First-principles data

## Na₄NpO₄(OH)₃·2H₂O [P1̄]
r²SCAN results
⟨ħω_LO⟩: 57 meV